Computed values

Cu4Al4Te3SeS4 [P1] by DFT (r2SCAN) → excess enthalpy over a mechanical mixture of P-4 CuAlSeS and P-4 CuAlTeS 4.774 meV/atom